Calculated properties

According to DFT (PBEsol), ordered Sn0.75Ge0.25O2 (Pmmm) has a volume of 11.5 Å³/atom. According to MACE-MPA-0 (machine-learned potential), Al3Ga4As7 (Cm) has a volume of 23.5 Å³/atom. According to DFT (PBEsol), Hg2Au2Ca3Sr3 (Amm2) has a volume of 30.3 Å³/atom. According to MACE-MPA-0+D3(BJ) (machine-learned potential), Sc2YN3 (C2/m) (under biaxial strain of +1.5% in the (001) plane) (remark: without LO-TO splitting) has a highest zone-center phonon of 614 cm-1. According to DFT (PBE), Zn3HgS2Se2 (P3m1) has a formation energy of -0.59 eV/atom. According to DFT (PBEsol), strontium selenogallate (Cccm) (under biaxial strain of -1.2% in the (010) plane) has an energy relative to the unstrained cell of 2.022 meV/atom and a mean in-plane stress, positive in tension of -0.967 GPa. According to DFT-LDA, trisodium phosphate (I-42m) has an electron effective mass of 0.48 m_e. At the DFT-LDA level, PbBeS2 (P3m1) (remark: doubtful: it includes the strain energy of another functional's geometry) shows a formation energy of -0.61 eV/atom.